DFT results

HSE06 on r2SCAN geometries gives amorphous In-Ga oxide (In:Ga = 1:1) (defect-free) (remark: such values missed their lab check; a learned potential made the glass) a mean size of the quadrupole coupling C_Q of ⁷¹Ga (highest of 8 quenched samples) of 18.2 MHz and a scatter (1σ) of the mean size of the quadrupole coupling C_Q of ⁷¹Ga (over 8 quenched samples) of 0.9 MHz.
r2SCAN meta-GGA predicts that the 60 Ga atoms in amorphous indium gallium oxide with an atomic In:Ga ratio of 1:5 (defect-free quenched configuration #7) (remark: such values missed their lab check; a learned potential made the glass) has a mean size of the quadrupole coupling C_Q of ⁷¹Ga (over all) of 16.9 MHz, a mean size of the quadrupole coupling C_Q of ⁷¹Ga (over the 26 bonded to 4 O) of 18.1 MHz, a mean size of the quadrupole coupling C_Q of ⁷¹Ga (over the 29 bonded to 5 O) of 16.2 MHz and a mean size of the quadrupole coupling C_Q of ⁷¹Ga (over the 5 bonded to 6 O) of 14.6 MHz.
HSE06 on r2SCAN geometries gives the 48 Ga atoms in a-In–Ga–Zn–O with cation ratio In:Ga:Zn = 1:4:1 (defect-free quenched configuration #8) (remark: such values missed their lab check; a learned potential made the glass) a mean size of the quadrupole coupling C_Q of ⁷¹Ga (over all) of 17.1 MHz, a mean size of the quadrupole coupling C_Q of ⁷¹Ga (over the 30 bonded to 4 O) of 16.4 MHz, a mean size of the quadrupole coupling C_Q of ⁷¹Ga (over the 14 bonded to 5 O) of 16.6 MHz and a mean size of the quadrupole coupling C_Q of ⁷¹Ga (over the 4 bonded to 6 O) of 23.8 MHz.
r2SCAN meta-GGA predicts that the 24 Ga atoms in a-In–Ga–Zn–O with cation ratio In:Ga:Zn = 3:2:1 (defect-free quenched configuration #8) (remark: such values missed their lab check; a learned potential made the glass) has a mean size of the quadrupole coupling C_Q of ⁷¹Ga (over all) of 14.6 MHz, a mean size of the quadrupole coupling C_Q of ⁷¹Ga (over the 15 bonded to 4 O) of 15.8 MHz and a mean size of the quadrupole coupling C_Q of ⁷¹Ga (over the 9 bonded to 5 O) of 12.4 MHz.
HSE06 on r2SCAN geometries gives the 48 Ga atoms in amorphous In-Ga oxide (In:Ga = 1:2) (defect-free, quenched sample 5) (remark: such values missed their lab check; a learned potential made the glass) a mean size of the quadrupole coupling C_Q of ⁷¹Ga (over all) of 16.4 MHz, a mean size of the quadrupole coupling C_Q of ⁷¹Ga (over the 21 bonded to 4 O) of 17.2 MHz and a mean size of the quadrupole coupling C_Q of ⁷¹Ga (over the 27 bonded to 5 O) of 15.8 MHz.
HSE06 on r2SCAN geometries predicts that the 36 Ga atoms in a-In–Ga–Zn–O with cation ratio In:Ga:Zn = 1:2:1 (defect-free quenched configuration #8) (remark: such values missed their lab check; a learned potential made the glass) has a mean size of the quadrupole coupling C_Q of ⁷¹Ga (over all) of 14.9 MHz, a mean size of the quadrupole coupling C_Q of ⁷¹Ga (over the 18 bonded to 4 O) of 15.1 MHz and a mean size of the quadrupole coupling C_Q of ⁷¹Ga (over the 16 bonded to 5 O) of 14.5 MHz.
HSE06 on r2SCAN geometries gives the 24 Ga atoms in amorphous gallium zinc oxide with an atomic Ga:Zn ratio of 1:2 (defect-free quenched configuration #6) (remark: such values missed their lab check; a learned potential made the glass) a mean size of the quadrupole coupling C_Q of ⁷¹Ga (over all) of 16.3 MHz, a mean size of the quadrupole coupling C_Q of ⁷¹Ga (over the 20 bonded to 4 O) of 16.0 MHz and a mean size of the quadrupole coupling C_Q of ⁷¹Ga (over the 4 bonded to 5 O) of 18.0 MHz.
HSE06 on r2SCAN geometries predicts that the 12 Ga atoms in a-In–Ga–Zn–O with cation ratio In:Ga:Zn = 2:1:3 (defect-free quenched configuration #4) (remark: such values missed their lab check; a learned potential made the glass) has a mean size of the quadrupole coupling C_Q of ⁷¹Ga (over all) of 15.5 MHz and a mean size of the quadrupole coupling C_Q of ⁷¹Ga (over the 10 bonded to 4 O) of 15.1 MHz.
r2SCAN meta-GGA gives the 48 Ga atoms in amorphous gallium zinc oxide with an atomic Ga:Zn ratio of 2:1 (defect-free quenched configuration #7) (remark: such values missed their lab check; a learned potential made the glass) a mean size of the quadrupole coupling C_Q of ⁷¹Ga (over all) of 16.6 MHz, a mean size of the quadrupole coupling C_Q of ⁷¹Ga (over the 42 bonded to 4 O) of 16.3 MHz and a mean size of the quadrupole coupling C_Q of ⁷¹Ga (over the 6 bonded to 5 O) of 18.7 MHz.